SrTiO<sub>3</sub> in its perovskite form ((001) film clamped to the lattice of SrRuO3, space group Cc, pseudocubic axes a ≤ b, single domain at 0 K and fixed strain) was studied in r2SCAN+rVV10 with PBEsol's Born charges and ε∞ (remark: this method missed its lab check; functionals disagree on how polar it is; the cell is polar, so this may be a frozen ferroelectric's response; its symmetry isn't settled; r2SCAN+rVV10 missed a lab check of how strain shifts anatase's soft mode; omits the quantum motion that keeps real SrTiO3 non-polar), where its out-of-plane induced polarization at 1 MV/cm (softer sense) equals 20.81 μC/cm2 and its energy density ∫E dP on charging to 1 MV/cm in the softer of the two out-of-plane directions equals 6.14 J/cm³.

Within LDA, rutile TiO<sub>2</sub> with 2 Ti replaced by Al and 1 oxygen vacancy in a supercell of 8 formula units (lowest arrangement found, (100) film at +1% biaxial strain, space group P1, the ideal rutile cell's axes, single domain at 0 K and fixed strain) (remark: the same calculation in r2SCAN+rVV10 missed its lab check; r2SCAN+rVV10 missed a lab check of how strain shifts anatase's soft mode; undoped rutile TiO2 comes out much too soft) is found to have an out-of-plane induced polarization at 1 MV/cm (softer sense) of 2.65 μC/cm2 and an energy density ∫E dP on charging to 1 MV/cm in the softer of the two out-of-plane directions of 1.34 J/cm³.

Within r2SCAN+rVV10 with PBEsol's Born charges and ε∞, perovskite SrTiO3 with 4 Ca for Sr in 8 formula units (one quasi-random cell, (110) film at -2% biaxial strain, space group Pm, pseudocubic axes a ≤ b, single domain at 0 K and fixed strain) (remark: this method missed its lab check; the perovskite cell's tilts and polarity may come from its cation order; for one orientation of the dopants; the cell is polar, so this may be a frozen ferroelectric's response; r2SCAN+rVV10 missed a lab check of how strain shifts anatase's soft mode; omits the quantum motion that keeps real SrTiO3 non-polar) is found to have an out-of-plane induced polarization at 1 MV/cm (softer sense) of 11.24 μC/cm2 and an energy density ∫E dP on charging to 1 MV/cm in the softer of the two out-of-plane directions of 6.04 J/cm³.